DFT results

(010) 180° DW in polar Pca21-phase Hf0.5Zr0.5O2, with the tetragonal pattern reversed and the polar layers shifted by half a cell, cations ordered in planes that alternate along c | r2SCAN+rVV10 | mean bond length of Hf (inside a domain) 2.144 Å | mean bond length of Zr (inside a domain) 2.159 Å | mean bond length of Hf (at the wall) 2.144 Å | mean bond length of Zr (at the wall) 2.161 Å | mean bond length of Hf (at the moving wall's transition state) 2.128 Å | mean bond length of Zr (at the moving wall's transition state) 2.142 Å